| Crystal | Case | Method | Remark | (+1/0) charge transition level above the VBM of In₀.₅Ga₀.₅As [eV] |
|---|---|---|---|---|
| As dangling bond (backed by one As, one Ga and one In) with added Cl near the interface of Al₂O₃ on As-terminated In₀.₅Ga₀.₅As(001) | In₀.₅Ga₀.₅As side of interface 2 with Al₂O₃ (lower In₀.₅Ga₀.₅As(001) face, As-terminated), distance 1.3 Å | TASK | one site in one model; one charge is only metastable; a lower structure may be missing; the passivant also bonds to other atoms; a nearby site is lower; a lower state of another sort isn't counted; the carrier is trapped on other atoms nearby; the same calculation in HSE06 missed its lab check | -0.10 |